First-principles data

Crystal & Symmetry & Functional & Remark & Energy of mixing ΔE$_{mix}$ (reference states: Sr$_2$TiRuO$_6$ and Ba$_2$TiRuO$_6$, both in space group P4/mmm) [meV per atom] \\
\hline
BaSrTiRuO6 & P4mm & PBE & doubtful: the cell and its end members may not have kept one structure & 0.138 \\